DFT results

With r²SCAN, we obtain for zinc at the germanium position (next to 1 Ge, 4 Hf and 4 Ta) in Ta3Hf2Ge4 (space group P2_1/c) (1 in every 16 substituted) a density of states within about 0.4 eV of the Fermi level of 0.286 states/eV per atom.